First-principles data

Ga2O3 (space group P63/mmc, hexagonal) by r2SCAN -> theoretical band gap 2.85 eV; vs lab value: Ga2O3 (monoclinic, C2/m): band gap = 4.9 eV
Ti3NbAl4 (space group C2, monoclinic) by MACE-MPA-0 (machine-learned potential) -> arithmetic mean of the Voigt and Reuss shear moduli 68.42 GPa, E_Hill 174.6 GPa, polycrystalline Poisson's ratio ν (Hill average) 0.276, longitudinal sound velocity v_l (polycrystalline) 7.113 km/s, polycrystalline shear wave velocity 3.959 km/s, Debye temperature from elastic wave velocities 516.9 K
K6OPo2 (space group P-3m1) by MS-B86bl -> m_e* 0.25 mₑ
CaZn5Te6 (space group P3m1, trigonal) by MACE-MPA-0 (machine-learned potential) -> lowest zone-centre optic mode frequency (negative when imaginary) 10.82 cm^-1
Hf4CN3 (space group P4/mmm, tetragonal) by MACE-MPA-0 (machine-learned potential) -> atomic volume 11.8 Å³/atom
TiMo5Si4 (space group P4/mmm, tetragonal) by BEEF-vdW -> D(E) averaged from about 0.2 eV below to about 0.2 eV above E_F 0.925 states/eV per atom
H2SeCl (space group P1, triclinic), at 4 GPa by HSE06+D3(BJ) -> atomic volume 15.0 Å³/atom
CaLa (space group P4/nmm, tetragonal) by revTPSS -> D(E) averaged from about 0.2 eV below to about 0.2 eV above E_F 1.251 states/eV per atom
Ta2NbRu6Pt3 (space group C2/m) by MACE-MPA-0 (machine-learned potential) -> polycrystalline shear wave velocity 3.178 km/s, Debye temperature from elastic wave velocities 425.7 K
ZrS (space group P4/nmm, tetragonal) by WC -> D(E) averaged from about 0.4 eV below to about 0.4 eV above E_F 0.628 states/eV per atom
CuAlTe2 (space group Pm, monoclinic), at 0.5 GPa by HSE06+D3 (remark: doubtful) -> theoretical smallest direct gap 1.411 eV; vs lab value: CuAlTe2 (I-42d) at ambient pressure: band gap = 2.06 eV (approximate)
4H-Ge by PET-OMat-S (machine-learned potential) (remark: without LO-TO splitting) -> highest-frequency Γ mode without LO–TO splitting 277 cm^-1; vs lab value: Ge (diamond type, Fd-3m): highest zone-centre phonon = 301 cm⁻¹ (Raman scattering)